Computed values

HSEsol gives rhombohedral Al3B2P3As2 [R3m, no. 160] (+0.75% biaxial strain in the (0001) plane) a computed smallest direct gap of 1.323 eV, an energy relative to the unstrained cell of 1.298 meV/atom and a mean in-plane stress, positive in tension of 1.572 GPa.